tetragonal CsN<sub>3</sub> was studied in r²SCAN, where its field gradient Vzz (Cs) equals -1.36 ×10²¹ V/m², its field gradient's asymmetry (Cs) equals 0.00, its quadrupole coupling size (Cs) equals 0.113 MHz and its highest NQR line (Cs) equals 0.024 MHz. Within r²SCAN, InNb(PO<sub>4</sub>)<sub>2</sub> [C2/m] is found to have a field gradient Vzz (In) of -3.38 ×10²¹ V/m², a field gradient's asymmetry (In) of 0.30, a quadrupole coupling size (In) of 63.1 MHz, a highest NQR line (In) of 10.4 MHz, a field gradient Vzz (Nb) of -3.18 ×10²¹ V/m² and a field gradient's asymmetry (Nb) of 0.83. Within r²SCAN, KRu<sub>2</sub>O<sub>6</sub> [P-31m] is found to have a field gradient Vzz (K) of -1.20 ×10²¹ V/m², a field gradient's asymmetry (K) of 0.06, a quadrupole coupling size (K) of 1.75 MHz, a highest NQR line (K) of 0.876 MHz, a field gradient Vzz (Ru) of -1.58 ×10²¹ V/m² and a field gradient's asymmetry (Ru) of 0.33. Na<sub>2</sub>TlBr<sub>5</sub> [Cmcm] was studied in r2SCAN+rVV10, where its field gradient Vzz (Na) equals 0.61 ×10²¹ V/m², its field gradient's asymmetry (Na) equals 0.73, its quadrupole coupling size (Na) equals 1.54 MHz, its highest NQR line (Na) equals 0.832 MHz, its field gradient Vzz (Tl) equals 27.2 ×10²¹ V/m² and its field gradient's asymmetry (Tl) equals 0.10.